r²SCAN+rVV10 run on SrNiCuSi (space group P-6m2), Ag substituting for Cu, 1 in 8 finished: density of electronic states g(E) within roughly 0.4 eV on either side of the Fermi level = 0.463 states/eV per atom